crystal	space group	functional	result
RbK2NpO5	Immm	r²SCAN	electric field gradient V_zz at Rb 7.54 ×10²¹ V/m²; η_Q(Rb) 0.17; absolute value of eQV_zz/h at the rubidium nucleus 24.3 MHz; highest ν_NQR(Rb) 12.2 MHz; electric field gradient V_zz at K -2.52 ×10²¹ V/m²; η_Q(K) 0.43
YCuOSe	P4/nmm	GW (G₀W₀@r2SCAN)	spectral weight of the quasiparticle peak at the VBM 0.74; quasiparticle weight at the conduction band minimum 0.81